First-principles data

harmonic transition-state theory on r2SCAN+rVV10//rev-vdW-DF2 predicts that scission of surface-bound CH3CCHC into surface-bound CH3C and CHC on the Ni/Si termination of NiSi(111) (remark: the same calculation in rev-vdW-DF2 missed its lab check on barriers) has a log10 of the forward rate constant in s⁻¹ (200 °C) of -8.6, a log10 of the forward rate constant in s⁻¹ (300 °C) of -4.8, a log10 of the forward rate constant in s⁻¹ (400 °C) of -2.2 and a log10 of the backward rate constant in s⁻¹ (300 °C, per site at unit coverages) of 1.4.
harmonic transition-state theory on optB88-vdW//rev-vdW-DF2 predicts that the surface reaction WO2Cl2(ads) + SiH3(ads) → WO2Cl(ads) + SiH3Cl(ads) on Si-terminated tetragonal WSi2(112) (remark: the same calculation in rev-vdW-DF2 missed its lab check on barriers) has a log10 of the forward rate constant in s⁻¹ (200 °C, per site at unit coverages) of -0.3, a log10 of the forward rate constant in s⁻¹ (300 °C, per site at unit coverages) of 1.8, a log10 of the forward rate constant in s⁻¹ (400 °C, per site at unit coverages) of 3.4 and a log10 of the backward rate constant in s⁻¹ (300 °C, per site at unit coverages) of 5.5.
harmonic transition-state theory on rev-vdW-DF2 gives the reaction AlH(Cp)* → Al(Cp)* + H* on Al/Sc-terminated Al3Sc(111) (remark: this method missed its lab check on barriers) a log10 of the forward rate constant in s⁻¹ (200 °C) of 11.5, a log10 of the forward rate constant in s⁻¹ (300 °C) of 11.8, a log10 of the forward rate constant in s⁻¹ (400 °C) of 12.1 and a log10 of the backward rate constant in s⁻¹ (300 °C, per site at unit coverages) of 10.6.
harmonic transition-state theory on optB88-vdW//rev-vdW-DF2 gives the reaction of adsorbed H2O with adsorbed Cl to form adsorbed HCl and adsorbed OH on the Si-terminated (110) facet of Mo5Si3 (remark: the same calculation in rev-vdW-DF2 missed its lab check on barriers) a log10 of the forward rate constant in s⁻¹ (200 °C, per site at unit coverages) of 5.1, a log10 of the forward rate constant in s⁻¹ (300 °C, per site at unit coverages) of 6.3, a log10 of the forward rate constant in s⁻¹ (400 °C, per site at unit coverages) of 7.1 and a log10 of the backward rate constant in s⁻¹ (300 °C, per site at unit coverages) of 11.7.
harmonic transition-state theory on optB88-vdW//rev-vdW-DF2 predicts that the reaction MoI* + H* → Mo* + HI* on Mo(321) (remark: the same calculation in rev-vdW-DF2 missed its lab check on barriers; no saddle, and the path may rise further) has a log10 of the forward rate constant in s⁻¹ (200 °C, per site at unit coverages) of -13.6, a log10 of the forward rate constant in s⁻¹ (300 °C, per site at unit coverages) of -8.8 and a log10 of the forward rate constant in s⁻¹ (400 °C, per site at unit coverages) of -5.4.
harmonic transition-state theory on optB88-vdW//rev-vdW-DF2 gives the reaction Si2Cl6* → 2 SiCl3* on Si-terminated CoSi2(111) (remark: the same calculation in rev-vdW-DF2 missed its lab check on barriers; only an estimate, as no saddle converged) a log10 of the forward rate constant in s⁻¹ (200 °C) of -3.9, a log10 of the forward rate constant in s⁻¹ (300 °C) of -1.0, a log10 of the forward rate constant in s⁻¹ (400 °C) of 1.1, a log10 of the backward rate constant in s⁻¹ (300 °C, per site at unit coverages) of -14.2 and a log10 of the reaction probability per collision from the gas (300 °C) of -12.7.
harmonic transition-state theory on r2SCAN+rVV10//rev-vdW-DF2 predicts that the Rh(CH3)F5* + H* → RhF5* + CH4* step on the (111) surface of Rh (remark: the same calculation in rev-vdW-DF2 missed its lab check on barriers; the energy of spin polarization is rev-vdW-DF2's; may be too high, as its change with spin is borrowed; the saddle is only one stage's, and another may be higher; a much lower path may exist; DFT didn't follow the whole path; the slab's lower magnetic state isn't used) has a log10 of the forward rate constant in s⁻¹ (200 °C, per site at unit coverages) of 0.5, a log10 of the forward rate constant in s⁻¹ (300 °C, per site at unit coverages) of 2.7 and a log10 of the forward rate constant in s⁻¹ (400 °C, per site at unit coverages) of 4.2.
harmonic transition-state theory on optB88-vdW//rev-vdW-DF2 gives the reaction Ru(cymene)(tmm)* → Ru(CH2C(CH)CH2)(cymene)* + H* on Ru(0001) precovered with 10.1 H per nm² (1.59 nm² cell, cymene: p-cymene, tmm: trimethylenemethane) (remark: the same calculation in rev-vdW-DF2 missed its lab check on clean surfaces' barriers; the search may have missed a lower arrangement of the layer; may be too fast, as any rise to the separated fragments isn't counted) a log10 of the forward rate constant in s⁻¹ (200 °C) of 12.0, a log10 of the forward rate constant in s⁻¹ (300 °C) of 12.2 and a log10 of the forward rate constant in s⁻¹ (400 °C) of 12.3.
harmonic transition-state theory on rev-vdW-DF2 predicts that the reaction Pt(CH3)(cod)* → Pt(CH3)* + cod* on Si-terminated PtSi(011) (axes b < a < c) (cod: 1,5-cyclooctadiene) (remark: this method missed its lab check on barriers; a much lower path may exist; DFT didn't follow the whole path) has a log10 of the forward rate constant in s⁻¹ (200 °C) of 0.3, a log10 of the forward rate constant in s⁻¹ (300 °C) of 2.9, a log10 of the forward rate constant in s⁻¹ (400 °C) of 4.6 and a log10 of the backward rate constant in s⁻¹ (300 °C, per site at unit coverages) of -2.0.
harmonic transition-state theory on rev-vdW-DF2 predicts that the elementary step CH3NH* → CH2NH* + H* on Si-terminated MoSi2(10-11) (hexagonal phase) (remark: this method missed its lab check on barriers) has a log10 of the forward rate constant in s⁻¹ (200 °C) of -0.4, a log10 of the forward rate constant in s⁻¹ (300 °C) of 1.9, a log10 of the forward rate constant in s⁻¹ (400 °C) of 3.5 and a log10 of the backward rate constant in s⁻¹ (300 °C, per site at unit coverages) of 3.0.
harmonic transition-state theory on optB88-vdW//rev-vdW-DF2 gives CH3OH* dissociation to CH3O* + H* on Si-terminated RhSi(011), a MnP-type structure indexed with b < a < c (remark: the same calculation in rev-vdW-DF2 missed its lab check on barriers) a log10 of the forward rate constant in s⁻¹ (200 °C) of 11.0, a log10 of the forward rate constant in s⁻¹ (300 °C) of 11.3, a log10 of the forward rate constant in s⁻¹ (400 °C) of 11.5, a log10 of the backward rate constant in s⁻¹ (300 °C, per site at unit coverages) of 2.8 and a log10 of the reaction probability per collision from the gas (300 °C) of 0.0.
harmonic transition-state theory on r2SCAN+rVV10//rev-vdW-DF2 gives the splitting of adsorbed SiHCl3 into adsorbed SiCl3 and one hydrogen adatom on the silicon-terminated (210) face of HfSi (axis lengths b < c < a) (remark: the same calculation in rev-vdW-DF2 missed its lab check on barriers; it probably has a faster way to split) a log10 of the forward rate constant in s⁻¹ (200 °C) of 12.5, a log10 of the forward rate constant in s⁻¹ (300 °C) of 12.5, a log10 of the forward rate constant in s⁻¹ (400 °C) of 12.5, a log10 of the backward rate constant in s⁻¹ (300 °C, per site at unit coverages) of 9.4 and a log10 of the reaction probability per collision from the gas (300 °C) of 0.0.
harmonic transition-state theory on r2SCAN+rVV10//rev-vdW-DF2 gives *BH3 → *BH2 + *H over Ir(111) (remark: the same calculation in rev-vdW-DF2 missed its lab check on barriers; the saddle is mainly another motion than the bond's breaking; further bonds break past the saddle) a log10 of the forward rate constant in s⁻¹ (200 °C) of 12.8, a log10 of the forward rate constant in s⁻¹ (300 °C) of 12.9, a log10 of the forward rate constant in s⁻¹ (400 °C) of 12.9, a log10 of the backward rate constant in s⁻¹ (300 °C, per site at unit coverages) of 12.1 and a log10 of the reaction probability per collision from the gas (300 °C) of 0.0.
harmonic transition-state theory on r2SCAN+rVV10//rev-vdW-DF2 gives the dissociation step cyclo[CH(SiCl2)CHCHCHCH]_ads → Cp_ads + SiCl2_ads on a δ-Ni2Si(100) slab terminated by Ni (bulk cell axes b < a < c) (remark: the same calculation in rev-vdW-DF2 missed its lab check on barriers) a log10 of the forward rate constant in s⁻¹ (200 °C) of -0.6, a log10 of the forward rate constant in s⁻¹ (300 °C) of 2.1, a log10 of the forward rate constant in s⁻¹ (400 °C) of 3.9 and a log10 of the backward rate constant in s⁻¹ (300 °C, per site at unit coverages) of 2.5.
harmonic transition-state theory on RPBE//rev-vdW-DF2 predicts that the dissociation of adsorbed CCN into adsorbed C2 and N on the Al/Co-terminated CoAl(110) surface has a log10 of the forward rate constant in s⁻¹ (200 °C) of -7.9, a log10 of the forward rate constant in s⁻¹ (300 °C) of -4.5 and a log10 of the forward rate constant in s⁻¹ (400 °C) of -2.1.
harmonic transition-state theory on optB88-vdW//rev-vdW-DF2 gives the reaction Mo(cyclo[CCHCHCHCHCH])(C6H6)* → Mo(C6H6)* + cyclo[CCHCHCHCHCH]* on Si-terminated Mo3Si(110) (remark: the same calculation in rev-vdW-DF2 missed its lab check on barriers) a log10 of the forward rate constant in s⁻¹ (200 °C) of 8.2, a log10 of the forward rate constant in s⁻¹ (300 °C) of 8.9, a log10 of the forward rate constant in s⁻¹ (400 °C) of 9.5 and a log10 of the backward rate constant in s⁻¹ (300 °C, per site at unit coverages) of 4.6.